monoclinic Tb3Y2Ru2O12 in C2/m, No. 12 by SevenNet-l3i5 (machine-learned potential) => average volume per atom 13 Å³ per atom
tetragonal Ti2PdGe2 in P4/mbm, No. 127 by r2SCAN+SOC => density of electronic states g(E) within roughly 0.4 eV on either side of the Fermi level 0.633 states/eV per atom
C14 HfMn2 in P63/mmc, V substituting for Hf, 1 in 12 by PET-OMat-S (machine-learned potential) => substitutional energy 0.8 eV
monoclinic Na2ZnPH in P21/m, No. 11 by hybrid DFT (HSE06) => a-axis length 6.288 Å, cell parameter along the b axis 4.023 Å, lattice parameter c 7.132 Å, crystallographic density Dx 2.769 g/cm^3, mean nearest-neighbor separation 2.201 Å, conventional unit cell angle β 107.7 degrees
TaNb3AsP3 in Cm, neutral As-on-Nb antisite (site 1 of 6), 32-atom cell by r2SCAN+SOC => density of electronic states g(E) within roughly 0.4 eV on either side of the Fermi level 0.329 states/eV per atom
Sc5SbTe5 in P-1, neutral Te vacancy (site 3 of 3), 33-atom cell, from the pure elements by MS-B86bl (remark: doubtful: it includes the strain energy of another functional's geometry) => defect formation enthalpy ΔHf 3.6 eV
tetragonal Pt4AgZn5 in P4/mmm, No. 123, (110) slab, 8.0 Å thick film by DFT (PBEsol) => work function 4.8 eV
orthorhombic Sc3Rh in Pnma, No. 62, (010) slab, 8.4 Å thick film by hybrid DFT (HSE06) => density of electronic states g(E) within roughly 0.2 eV on either side of the Fermi level 0.893 states/eV per atom
Sc2NbZn in P4/mmm, (110) surface, 4.3 Å film by BLYP (remark: doubtful: it includes the strain energy of another functional's geometry) => surface formation energy 1.0 J/m2
tetragonal TaWCr2 in P4/mmm, No. 123, neutral Ta-site vacancy (VTa), pure-element reservoirs, 32-atom supercell by DFT (PBEsol) => defect formation enthalpy ΔHf 4.9 eV
orthorhombic Sc2Ru3In in Cmmm, No. 65 by DFT (r2SCAN) => density of electronic states g(E) within roughly 0.4 eV on either side of the Fermi level 0.896 states/eV per atom
tetragonal Hf3Mn2Fe in P4/mmm, No. 123, (101) slab, 11.8 Å thick film by DFT (PBEsol) => work function 3.4 eV